Calculated properties

* BaSr2Au3Zn6Ga3 [Fmm2]: DFT (PBEsol) formation energy -0.43 eV per atom
* BeAs2 [P21/c], neutral As vacancy (site 3 of 4), 48-atom cell: r2SCAN meta-GGA theoretical widest gap near the Fermi level 0.244 eV, theoretical gap between filled and empty levels 0.244 eV